DFT results

At the r2SCAN + spin-orbit coupling level, electrons in the conduction band of tetragonal CdZnSi₂P₄ [No. 82] shows a highest power factor over relaxation time (with a coefficient of at least 100 microvolt per K, 300 K) of 11 ×10¹⁰ W/(m K² s).